Simulation summary

Compound; Space group; Case; Theory; Remark; Change in fault energy per 1% of sites, estimated for a dilute random solid solution [mJ/m²]
Ru; P63/mmc; Mn on Ru's site at the I1 stacking fault on (0001); r2SCAN meta-GGA; this method missed its lab check; -9.5
cubic Cu; Fm-3m; palladium at a substitutional copper site at the extrinsic stacking fault on the (111) plane; r2SCAN meta-GGA; this method missed its lab check; 1.0